DFT results

A free-standing 2D crystal of trigonal PtSSe in P3̄m1, no. 164 (2-layer stack) was studied in rev-vdW-DF2, where its calculated band gap equals 0.74 eV. Within TM, a neutral missing Se atom (VSe) in cubic Ta₄CuTe₄Se₄ in F4̄3m, no. 216 (52-site supercell) is found to have an electronic density of states near the Fermi level (within about 0.4 eV) of 0.646 states/eV per atom. When SiO2 (amorphous) is measured, the electron affinity is 0.9 eV (298 K). The (0001) surface of alpha-quartz SiO₂ in P3₂21, no. 154 (film thickness 5.5 Å) was studied in DFT (LDA), where its electron affinity χ equals 4.55 eV. Within DFT (LDA), the (1 0 0) surface of tetragonal RhAg₂Zn₅ in I4/mmm, no. 139 (film thickness 5.9 Å) is found to have a workfunction of 4.31 eV. Within DFT-HSE06, a (112̄0)-oriented film of Ga₄BP₄Sb (roughly 8 angstroms thick, using the ordered phase's crystallographic axes, outermost phosphorus atoms replaced by nitrogen) is found to have a calculated band gap of 0.90 eV. Within TASK, rhombohedral Ag₃NbSe₃Te in R3m, no. 160 is found to have a calculated band gap of 1.74 eV. The (100) surface of Al2PAs in Pca21 (13.6 Å film) was studied in PET-OMat-S (machine-learned potential), where its surface formation energy equals 0.57 J m-2. Within PBEsol+D3, a neutral Ba self-interstitial (Baᵢ) in monoclinic Ba₂SrCaSe₄ in P2/m, no. 10 (32-site supercell) (remark: doubtful: the moment doesn't fit the electron count, so bands are partly filled on this k-mesh) is found to have a total magnetic moment per cell of 0.725 μB and a maximum local spin moment of 0.035 μB. Within DFT-r2SCAN, a neutral missing Al atom (VAl) (site 1 of 2) in tetragonal Al₃B₂As₅ in I4̄m2, no. 119 (50-atom supercell, elemental reference states) is found to have a defect formation energy of 2.72 eV. Within DFT-r2SCAN, orthorhombic BaSrLa₂Ni₂O₈ in Amm2, no. 38 is found to have a mean separation ⟨d⟩ between barium and its 9 closest neighbors of 2.702 angstrom. The (0 1 0) surface of monoclinic In₅AsSb₄ in Cm, no. 8 (film thickness 9.1 Å) was studied in r2SCAN+D3(BJ)-ATM, where its electron affinity χ equals 3.76 eV. Within PBEsol+DMFT, the (1 0 1) surface of tetragonal BaMn₂Ge₂ in I4/mmm, no. 139 (film thickness 3.8 Å) is found to have a max. long-lived d moment (PM state) of 3.320 μB and a max. instantaneous d moment of 3.511 μB. The (1 0 0) surface of tetragonal Pt₈Sb in I4/mmm, no. 139 (film thickness 8.4 Å) was studied in DFT-HSE06, where its workfunction equals 5.20 eV. Within DFT-PBEsol, a Zr-for-Ca substitution (ZrCa) (site 2 of 2) in two-layer pseudowollastonite (CaSiO₃) (1 of 6 replaced) (remark: doubtful: two programs disagree under PBEsol) is found to have a maximum local spin moment of 0.821 μB. The (0 1 0) surface of monoclinic Sc₃In₂Te₆ in C2/m, no. 12 (film thickness 12.3 Å) was studied in DFT-PBEsol, where its surface formation energy equals 0.67 J m-2. Within rev-vdW-DF2, an Y-for-La substitution (YLa) in rhombohedral RbK₂LaBr₆ in R3, no. 146 (1 of 4 replaced) (remark: doubtful: it includes the strain energy of another functional's geometry) is found to have an energy of substitution of 0.28 eV.